Simulation summary

At the r2SCAN+rVV10 level, an isolated slab with 6 metal-atom layers built from bulk ferroelectric Pca21 Hf$_{0.5}$Zr$_{0.5}$O$_{2}$ in the (100) orientation (polarization along c, alternating Hf/Zr cation planes, 26 Å² surface cell with 2 O added per face in a peroxo configuration) (remark: not checked against measurements) shows a cation layer 1 effective coordination number (layers numbered from the +P face) of 6.6, a cation layer 2 effective coordination number (layers numbered from the +P face) of 6.4, a cation layer 3 effective coordination number (layers numbered from the +P face) of 6.6, a cation layer 4 effective coordination number (layers numbered from the +P face) of 6.6, a cation layer 5 effective coordination number (layers numbered from the +P face) of 6.4 and a cation layer 6 effective coordination number (layers numbered from the +P face) of 6.5.

According to r2SCAN+rVV10, a free-standing (111) film of 3 cation layers cut from cubic (Fm-3m) ZrO2 (bare, held to its symmetry) (remark: not checked against measurements; keeps its phase only while its symmetry is held) has a CN_eff (cation layer 1 from the surface, two-face average) of 7.0 and a CN_eff (cation layer 2 from the surface, two-face average) of 8.0.

At the r2SCAN+rVV10 level, an unsupported 3-cation-layer HfO$_{2}$ (110) slab cleaved from the monoclinic P21/c phase (clean surface) (remark: not checked against measurements; it may have no barrier to the lower form; only metastable) shows an effective coordination number CN_eff for cation plane 1, starting from the termination with the higher vacuum level of 5.2, an effective coordination number CN_eff for cation plane 2, starting from the termination with the higher vacuum level of 6.3 and an effective coordination number CN_eff for cation plane 3, starting from the termination with the higher vacuum level of 4.5.